Simulation summary

Calculations on monoclinic Sr2SbSnP (space group #11) with PET-OMat-S (machine-learned potential) yield a min. optical phonon freq. at Γ (imag. as negative) of 41.44 cm⁻¹.

Calculations on monoclinic Sc2AgGa2 (space group #12) with MACE-MPA-0 (machine-learned potential) yield a min. optical phonon freq. at Γ (imag. as negative) of 61.05 cm⁻¹.

With PET-OMat-S (machine-learned potential), we obtain for tetragonal YV2Al4 (space group #139) a min. optical phonon freq. at Γ (imag. as negative) of 135.8 cm⁻¹.

Calculations on Cd5OS4 (space group I-4m2) with DFT-PBEsol yield a min. optical phonon freq. at Γ (imag. as negative) of 37.27 cm⁻¹.

Calculations on monoclinic In3Ga2AsSb4 (space group #8) with MACE-MPA-0+D3(BJ) (machine-learned potential) yield a min. optical phonon freq. at Γ (imag. as negative) of 37.11 cm⁻¹.

With DFT-PBEsol, we obtain for tetragonal SrZnSb2 (space group #139) a min. optical phonon freq. at Γ (imag. as negative) of 21.05 cm⁻¹.

Calculations on NbMo2Pt (space group Ama2) with DFT-PBEsol yield a min. optical phonon freq. at Γ (imag. as negative) of 73.56 cm⁻¹.

Calculations on trigonal SrRuOsO6 (space group #149) with DFT-PBEsol (remark: doubtful) yield a min. optical phonon freq. at Γ (imag. as negative) of 108.2 cm⁻¹.

With DFT-PBEsol, we obtain for rhombohedral Y4SeS2 (space group #166) a min. optical phonon freq. at Γ (imag. as negative) of 65.74 cm⁻¹.

Calculations on Sc2HfB6 (space group P6/mmm) with DFT-PBEsol yield a min. optical phonon freq. at Γ (imag. as negative) of 222.9 cm⁻¹.

Calculations on monoclinic Sr2PtI (space group #11) with MACE-MPA-0 (machine-learned potential) yield a min. optical phonon freq. at Γ (imag. as negative) of 35.90 cm⁻¹.

Calculations on Ru3Ir3Co (space group R3m) with PET-OMat-S (machine-learned potential) yield a min. optical phonon freq. at Γ (imag. as negative) of 57.21 cm⁻¹.

Calculations on rhombohedral ScPd4Ga2Al (space group #166) with DFT-PBEsol yield a min. optical phonon freq. at Γ (imag. as negative) of 61.44 cm⁻¹.

Calculations on Bi2SbTe (space group R-3m) with PET-MAD-S 1.6 (machine-learned potential) (remark: doubtful: it relaxed to a cell whose proportions differ from the given one's by over 8%) yield a min. optical phonon freq. at Γ (imag. as negative) of 38.07 cm⁻¹.

With DFT-PBEsol, we obtain for tetragonal HfPtPdCu (space group #119) a min. optical phonon freq. at Γ (imag. as negative) of 126.1 cm⁻¹.

Calculations on SrCo2Ga5 (space group Immm) with MACE-MPA-0 (machine-learned potential) yield a min. optical phonon freq. at Γ (imag. as negative) of 47.69 cm⁻¹.

Calculations on HfAgCuIn (space group F-43m) with PET-OMAD-S (machine-learned potential) yield a min. optical phonon freq. at Γ (imag. as negative) of 116.5 cm⁻¹.

Calculations on tetragonal ScRh4 (space group #87) with PET-MAD-S 1.6 (machine-learned potential) yield a min. optical phonon freq. at Γ (imag. as negative) of 142.9 cm⁻¹.

Calculations on monoclinic Ir2CoGe4 (space group #12) with DFT-PBEsol yield a min. optical phonon freq. at Γ (imag. as negative) of 96.50 cm⁻¹.

With PBEsol+D3, we obtain for SrMgSe2 (space group R-3m) a min. optical phonon freq. at Γ (imag. as negative) of 122.0 cm⁻¹.

Calculations on monoclinic Pt4Ni5 (space group #12) with SevenNet-l3i5 (machine-learned potential) yield a min. optical phonon freq. at Γ (imag. as negative) of 64.40 cm⁻¹.

Calculations on orthorhombic CsRbAu2 (space group #38) with PET-OMat-S (machine-learned potential) yield a min. optical phonon freq. at Γ (imag. as negative) of 35.87 cm⁻¹.

Calculations on rhombohedral ScRu2CoGa4 (space group #166) with PET-OMat-S (machine-learned potential) yield a min. optical phonon freq. at Γ (imag. as negative) of 87.64 cm⁻¹.

Calculations on tetragonal LaVNiP2 (space group #119) with DFT-PBEsol yield a min. optical phonon freq. at Γ (imag. as negative) of 112.4 cm⁻¹.

Calculations on tetragonal strontium trisulfide (SrS3) (space group #113) with PET-MAD-S 1.6 (machine-learned potential) yield a min. optical phonon freq. at Γ (imag. as negative) of 75.17 cm⁻¹.

With MACE-MPA-0 (machine-learned potential), we obtain for orthorhombic Ni4InSb (space group #63) a min. optical phonon freq. at Γ (imag. as negative) of 70.82 cm⁻¹.

Calculations on trigonal Hf2CuZn6 (space group #164) with PET-OMat-S (machine-learned potential) yield a min. optical phonon freq. at Γ (imag. as negative) of 43.94 cm⁻¹.

With DFT-PBEsol, we obtain for orthorhombic ZnVO3 (space group #63) a min. optical phonon freq. at Γ (imag. as negative) of 80.25 cm⁻¹.

With DFT-PBEsol, we obtain for tetragonal Sr3Mg2 (space group #123) a min. optical phonon freq. at Γ (imag. as negative) of 36.56 cm⁻¹.

Calculations on cubic HfPdCuIn (space group #216) with PET-OMAD-S (machine-learned potential) yield a min. optical phonon freq. at Γ (imag. as negative) of 110.2 cm⁻¹.

With MACE-MPA-0 (machine-learned potential), we obtain for SrNi4In2 (space group I4/mcm) a min. optical phonon freq. at Γ (imag. as negative) of 63.30 cm⁻¹.

With BLYP, we obtain for tetragonal Ba2YO3F (space group #129) a min. optical phonon freq. at Γ (imag. as negative) of 13.93 cm⁻¹.